optB88-vdW//rev-vdW-DF2 run on reaction AlH2(Me-amd)* → AlH(Me-amd)* + H* on Cu(111), Me-amd: N,N'-dimethylacetamidinate (remark: the same calculation in rev-vdW-DF2 missed its lab check; no saddle, as the path falls straight to the products; a reactant or product has no intact minimum) finished: E_max of the proposed path vs. gas-phase reactant = -1.54 eV
RPBE//rev-vdW-DF2 run on the reaction SiBrCl3* → SiBrCl2* + Cl* on Sc/Si-terminated ScSi(010) (axes c < a < b) (remark: it probably has a faster way to split; no saddle, as the path falls straight to the products; a reactant or product has no intact minimum) finished: E_max of the proposed path vs. gas-phase reactant = 0.03 eV
rev-vdW-DF2 run on dissociation of adsorbed O2 into 2 adsorbed O atoms on Ru(0001) at an O precoverage of 5.9 nm⁻², surface cell area 1.02 nm² (remark: this method missed its lab check on clean surfaces' barriers; any barrier to entering the layer is left out; no saddle, as the path falls straight to the products; the top lies below the separated reactants or products) finished: E_max of the proposed path vs. gas-phase reactant = -1.99 eV
r2SCAN+rVV10//rev-vdW-DF2 run on the reaction HCOOH* → CHOH* + O* on Mo(110) precovered with 10.7 F per nm², 1.12 nm² cell (remark: the same calculation in rev-vdW-DF2 missed its lab check on clean surfaces' barriers; the layer has a lower arrangement that the search missed; the layer rearranges into a higher form than its reference, and a lower one may exist; the barrier may be far too high, as the top wasn't joined to the reactant; any barrier to entering the layer is left out; no saddle, as the path falls straight to the products) finished: E_max of the proposed path vs. gas-phase reactant = -1.16 eV
optB88-vdW//rev-vdW-DF2 run on bond scission of adsorbed SiH2(CH3)2 that gives SiH(CH3)2* and H* on iridium (111) (remark: the same calculation in rev-vdW-DF2 missed its lab check; it probably has a faster way to split; no saddle, as the path falls straight to the products; a reactant or product has no intact minimum) finished: E_max of the proposed path vs. gas-phase reactant = -0.43 eV
optB88-vdW//rev-vdW-DF2 run on Zn(C2H5)F(ads) → ZnF(ads) + C2H5(ads) on W(110) (remark: the same calculation in rev-vdW-DF2 missed its lab check; no saddle, as the path falls straight to the products; further bonds break past the saddle) finished: E_max of the proposed path vs. gas-phase reactant = -2.11 eV
r2SCAN+rVV10//rev-vdW-DF2 run on reaction RhCp(CO)2* → Rh(CO)2* + (Cp)* on Rh(211) (remark: the same calculation in rev-vdW-DF2 missed its lab check; it probably has a faster way to split; no saddle was found on the path; the slab's lower magnetic state isn't used) finished: E_max of the proposed path vs. gas-phase reactant = -5.01 eV
r2SCAN+rVV10//rev-vdW-DF2 run on the reaction SiI2* → SiI* + I* on Si-terminated NiSi2(111) (remark: the same calculation in rev-vdW-DF2 missed its lab check; no saddle, as the path falls straight to the products; a reactant or product has no intact minimum) finished: E_max of the proposed path vs. gas-phase reactant = -2.39 eV